compound  case  method  result
tetragonal perovskite PbTiO3  Ag_i  r2SCAN  Bader charge on Ag for defect charge state q = +3 1.05 e; Bader charge on Ag for defect charge state q = +1 0.49 e
Y3Al5O12 garnet  Ag_Al, 16a site, CN = 6 (O), d_avg = 1.92 Å  r2SCAN  Bader charge on Ag for defect charge state q = +2 1.61 e; Bader charge on Ag for defect charge state q = +1 1.46 e; Bader charge on Ag for defect charge state q = 0 1.29 e; Bader charge on Ag for defect charge state q = -1 1.03 e; Bader charge on Ag for defect charge state q = -2 0.61 e